1. HfNb2TiO8(010) surface (space group Imm2, No. 44), d_slab = 10.1 Å: r2SCAN+rVV10 electronic density of states near the Fermi level (within about 0.2 eV) 0.349 states/eV per atom
2. CrIrAl2 (space group Fm-3m, No. 225): BEEF-vdW electronic density of states near the Fermi level (within about 0.2 eV) 0.610 states/eV per atom, average band velocity magnitude at EF 2.414 10⁵ m/s, spin polarization ratio near the Fermi energy -74.59 %, maximum atom-resolved spin moment 2.632 μ_B
3. AuAsTe, slab model of the (010) surface, about 8 Å thick, orientation given in the ordered crystal's axes, with antimony in place of the outermost arsenic: r²SCAN electronic density of states near the Fermi level (within about 0.2 eV) 0.355 states/eV per atom
4. HfGe (space group Cmcm), (110) surface, 10.4 Å film: LDA electronic density of states near the Fermi level (within about 0.2 eV) 0.578 states/eV per atom
5. WVO4 (space group Pmn21), (010) surface, 9.4 Å film: HSE electronic density of states near the Fermi level (within about 0.2 eV) 0.248 states/eV per atom, spin polarization ratio near the Fermi energy 67.92 %, maximum atom-resolved spin moment 1.578 μ_B
6. FePd2Cu (space group P4/mmm, No. 123): HSE electronic density of states near the Fermi level (within about 0.2 eV) 0.309 states/eV per atom, spin polarization ratio near the Fermi energy -38.28 %, maximum atom-resolved spin moment 3.558 μ_B
7. NiAl2(100) surface (space group I4/mmm, No. 139), d_slab = 6.0 Å: mBEEF (remark: doubtful) electronic density of states near the Fermi level (within about 0.2 eV) 0.536 states/eV per atom
8. AuInSb (space group P3m1, No. 156): LDA electronic density of states near the Fermi level (within about 0.2 eV) 0.534 states/eV per atom, average band velocity magnitude at EF 9.864 10⁵ m/s
9. Y4RuIr2(10-11) surface (space group R-3m, No. 166), d_slab = 8.1 Å: r2SCAN+D3(BJ) electronic density of states near the Fermi level (within about 0.2 eV) 0.566 states/eV per atom
10. YTe2(100) surface (space group P4/nmm, No. 129), d_slab = 11.0 Å: r2SCAN+SOC (remark: doubtful) electronic density of states near the Fermi level (within about 0.2 eV) 0.406 states/eV per atom
11. Ca6GaAl(100) surface (space group I4/mmm, No. 139), d_slab = 7.9 Å: vdW-DF3-opt1 (remark: doubtful) electronic density of states near the Fermi level (within about 0.2 eV) 1.009 states/eV per atom
12. IrRhNi2Al4(11-20) surface (space group R-3m, No. 166), d_slab = 10.4 Å: r²SCAN electronic density of states near the Fermi level (within about 0.2 eV) 0.392 states/eV per atom